Calculated properties

TiNb2Mo4Al (space group R-3m), (10-10) surface plane, film 6.5 angstroms in thickness
functional: GGA-PBEsol
γ_surf: 2.79 J/m²

Sr2AuIn3 (space group Cm), neutral gold vacancy (V_Au), 24-atom cell, μ_i = μ_i(pure element)
functional: HSE
remark: doubtful: it includes the strain energy of another functional's geometry
E_form: 1.72 eV

SrFe2P2 (space group I4/mmm), (101) surface plane, film 7.1 angstroms in thickness
functional: r²SCAN
remark: doubtful
net spin moment: 0.27 μB per atom

MgVI4 (space group P2/m)
functional: MACE-MPA-0+D3(BJ) (machine-learned potential)
formation energy from the elements: -1.06 eV atom⁻¹

In2Ga2SSe3 (space group Pm), neutral Ga vacancy (next to 1 Ga, 2 S and 1 Se), 32-atom cell, from the pure elements
functional: r2SCAN+D4
remark: doubtful: it includes the strain energy of another functional's geometry
E_form: 2.90 eV

Cd2HgS2Te (space group I-4m2), bismuth-for-tellurium substitution (Bi_Te), 1/5 substitution
functional: r2SCAN+D3(BJ)
remark: doubtful: the moment doesn't fit the electron count, so bands are partly filled on this k-mesh
net spin magnetisation per cell: 1.23 μ_B
highest spin moment of any atom: 0.333 μ_B

ordered Sc0.75Ga0.25N (space group C2/m), germanium-for-gallium substitution (Ge_Ga), 1/4 substitution
functional: HSE
calculated largest gap near E_F: 1.578 eV
calculated energy gap between occupied and unoccupied states: 0.000 eV

NbW2MoS8 (space group Pmm2), neutral W vacancy (site 1 of 2), 24-atom cell, from the pure elements
functional: SevenNet-0 (machine-learned potential)
remark: doubtful: it includes the strain energy of another functional's geometry
E_form: 4.36 eV